Calculated properties

Formula	Space group	expt.	Functional	Remark	ΔEf [eV per atom]
V2GeN	P63/mmc	-	RPA@r²SCAN	-	-0.73
Au3BiKNa2Sb	R3m, no. 160	-	WC	-	-0.34
NiS (nickel sulphide)	Fm-3m, no. 225	NiS (α): formation enthalpy = -82 kJ/mol	SCAN+rVV10	-	-0.37
ZrSn3S8 (zirconium tin sulfide)	R-3m, no. 166	-	PET-MAD-S 1.6 (machine-learned potential)	-	-0.82
intermetallic MgSn5	P-6m2, no. 187	-	r2SCAN	-	0.17
AlBiO3 (aluminum bismuth oxide)	C2/m, no. 12	-	rev-vdW-DF2	doubtful: it includes the strain energy of another functional's geometry	-2.27
Rb2InAlS4	P2/m	-	PBEsol	-	-1.04
AuCuLiPSe4	I-4, no. 82	-	optB88-vdW	-	-0.23
CsBiF4	P4/mmm	-	r2SCAN	-	-2.74
Sr5In	R32	-	LDA	doubtful: it includes the strain energy of another functional's geometry	-0.01
intermetallic Zr8Co2NiPd	P422, no. 89	-	PBEsol	-	-0.35
Ca2SiTe4	I-42m, no. 121	-	AM05	-	-0.77
GeNiPdSi	Pmn2_1, no. 31	-	r2SCAN	-	-0.37
TaO2F (tantalum dioxide fluoride)	Imma, no. 74	-	PBEsol	-	-3.02
Ba2SrZn3O6 (barium strontium zinc oxide)	C2, no. 5	-	SevenNet-l3i5 (machine-learned potential)	-	-2.04
Au3SbSeTe3	R3m	-	PBEsol	-	0.03
gamma-MoNi3	-	-	PBEsol	-	-0.12
SrTiO3 (strontium titanium trioxide)	P2_1/m, no. 11	SrTiO3 (perovskite, Pm-3m): formation enthalpy = -397 kcal/mol (298 K)	PBEsol	-	-3.18
Rb2NaInCl4 (rubidium sodium indium chloride)	P2/m, no. 10	-	r²SCAN+SOC	-	-1.83
TiMoGe4 (titanium molybdenum germanide)	C2/m, no. 12	-	SevenNet-0 (machine-learned potential)	-	-0.28
intermetallic RuTi2	I4/mmm, no. 139	-	PBEsol	-	-0.52
CsRb2GaF6 (cesium rubidium gallium fluoride)	P-1, no. 2	-	WC	doubtful: it includes the strain energy of another functional's geometry	-2.93
BaPbZnO2Br2	Cm	-	SevenNet-l3i5 (machine-learned potential)	-	-1.68
Cs3TaS2Po2	Fmm2	-	PBEsol	-	-0.92
PdPt3S4	Fmmm	-	PET-OMAD-S (machine-learned potential)	-	-0.46
AsCaMg2Sb	P3m1, no. 156	-	LDA	-	-0.86
BaZnGa	Imm2	-	PBEsol	-	-0.34
In4NSbAs2	Pm	-	r²SCAN+D3(BJ)-ATM	-	-0.12
Cs3Au2Br	P4/mmm	-	MACE-MPA-0 (machine-learned potential)	-	-0.85
K2Li2SnTe4	Fmm2	-	LDA	doubtful: it includes the strain energy of another functional's geometry	-0.79
ZrAlZn	I4mm	-	PBEsol	-	-0.29
ordered Zr2As0.75P0.25	I4mm, no. 107	-	PBEsol	-	-0.99